Simulation summary

Ca3TeO6 [P21/c] was studied in r2SCAN+rVV10, where its volume per atom equals 12.8 Å^3/atom.

Within r2SCANh, monoclinic Ga₈O₅(BO₄)(BO₃)₃ [Cm, monoclinic] is found to have a theoretical minimum direct energy gap of 4.61 eV, a density of 4.39 g cm⁻³ and a ΔE vs. competing phases of 31 meV atom⁻¹. When Ga8O5(BO4)(BO3)3 (C2/m) is measured, the band gap is 4.46 eV (powder, sol-gel synthesis).

Sr2Cu2In [Immm] was studied in r²SCAN, where its K_0 equals 42 GPa.

Within r²SCAN, stannite-type Cu₂ZnGeS₄ is found to have a lattice thermal conductivity along the a axis at 300 K from the Boltzmann transport equation with r2SCAN of 9.76 W/m-K, a κ_lat,b (300 K, BTE, r2SCAN) of 9.76 W/m-K, a lattice thermal conductivity κ_L in the c direction at 300 K from the phonon BTE with the r2SCAN functional of 8.49 W/m-K, a phonon MFP at 50% of cumulative κ_L at 300 K from the Boltzmann transport equation with r2SCAN of 171.0 nm, an average LTC at 300 K excluding isotope scattering, from r2SCAN Boltzmann transport calculations of 9.44 W/m-K and a Γ_4ph/Γ_total of heat-carrying phonons at 300 K (r2SCAN, BTE) of 13.7 %.

Within r²SCAN, the (001) surface of BaCa2Si3O9 [P-1] is found to have a valence band maximum below the vacuum level of 5.87 eV.

Within r²SCAN, hexagonal Mn₂ZnC [P6₃/mmc, hexagonal] is found to have a formation energy of -0.08 eV per atom.

Within r2SCAN+rVV10, without spin-orbit coupling, over all directions, tetragonal Li₂ZnSiTe₄ [I-42m, tetragonal] is found to have an electron band mass of 0.27 m₀.

triclinic ordered Hf₀.₂₅Zr₀.₇₅O₂ [P-1, triclinic] was studied in HSE06, where its theoretical energy band gap equals 5.29 eV.